DFT results

With B2GP-PLYP-D3(BJ)//ωB97X-D3(BJ), we obtain for gaseous PCl2(OiPr) (name: dichloro(isopropoxy)phosphine) (remark: not checked against measurements) a vertical ionization energy of 9.93 eV, an adiabatic ionization potential of 8.99 eV, an adiabatic EA of 0.82 eV and a vertical photodetachment energy of the anion of 3.18 eV.
With transition-state theory on rev-vdW-DF2//r2SCAN+rVV10, we obtain for HfCl4 adsorbed on a full inhibitor layer of diethyl sulfide (bound by Et2S → C2H5S* + C2H5*; 2.7 per nm²) on bare W(110) surface (1.48 nm² periodic slab model) (remark: not checked against measurements; with estimated vibrations) a base-10 logarithm of the rate constant for desorption of the intact molecule in s⁻¹ at 150 °C of 12.5.
With r2SCAN+rVV10, we obtain for polar orthorhombic (Pca21) ZrO2 with La on 12.5% of the cation sites and compensating vacancies on 3.12% of the O sites (stress-free, one quasi-random Zr28La4O62 cell) (remark: the polar phase is strongly distorted) an average Z*_Born(La) of 4.25 e, an average Z*_Born(Zr) of 5.34 e and an average Z*_Born(O) of -2.69 e.
With r2SCAN + dilute-defect thermodynamics, we obtain for TiSi₂ (space group Cmcm, no. 63) (Ti-rich by 0.2 at.%) (remark: this method missed its lab check on diffusion in compounds) an E_a,eff for V_Si-mediated diffusion along [001] at 300 °C (formation + migration) of 0.34 eV and an effective diffusion activation energy, interstitial Si, c direction, 300 °C, including formation and migration contributions of 6.11 eV.
Calculations on one impact of a neutral 4 eV Xe atom on bare Pt(111) (incident at 45° from the normal, on a line that passes 1.09 Å from Pt at the top and 1.00 Å from Pt at the top, slab at 0 K, depths below the host's highest atom, negative above it) with r2SCAN molecular dynamics (remark: one trajectory, not a mean) yield a lattice kinetic energy of the slab at time 148.6 fs of 0.39 eV, a lattice kinetic energy of the slab at time 178.6 fs of 0.99 eV, a lattice kinetic energy of the slab at time 214.6 fs of 0.58 eV, a lattice kinetic energy of the slab at time 250.6 fs of 0.58 eV, a lattice kinetic energy of the slab at time 322.6 fs of 0.80 eV and a lattice kinetic energy of the slab at time 358.6 fs of 0.89 eV.
With PBE0-D3(BJ)//ωB97X-D3(BJ), we obtain for NbI₅ + SiH₂Cl₂ → NbClI₄ + SiH₂ClI (gas-phase ligand exchange) (remark: not checked against measurements) a heat of reaction ΔH at 298 K of 8.2 kJ/mol.
With r2SCAN+rVV10, we obtain for (3-aminopropyl)triethoxysilane adsorbed on amorphous SiO2 with 2.1 OSiMe3 and 2.1 OH per nm² (intact molecule, surface coverage 0.69 nm^-2) (remark: distant slab atoms move, so it may depend on the cell's size; one small patch, and a learned potential made the glass; the surface is metastable, as it has a lower form) an O-H(surf)···N hydrogen bond length (shortest, H···N) of 1.56 Å.
Calculations on a pair of neutral Sc and Pb atoms in vacuum (different orbitals for different spins, lowest state found) with scalar-relativistic r2SCAN yield a net unpaired electron count at an internuclear distance of 0.7 Å of 3, a net unpaired electron count at an internuclear distance of 0.8 Å of 3, a net unpaired electron count at an internuclear distance of 0.9 Å of 3, a net unpaired electron count at an internuclear distance of 1 Å of 3, a net unpaired electron count at an internuclear distance of 1.1 Å of 3 and a net unpaired electron count at an internuclear distance of 1.2 Å of 1.